Computed values

trigonal Te (space group P3121), S on Te's site by HSE06 -> distance from the S atom to its nearest neighbour, Te (charge 0) 2.45 Å, displacement of the S atom from the lattice site (charge 0) 0.40 Å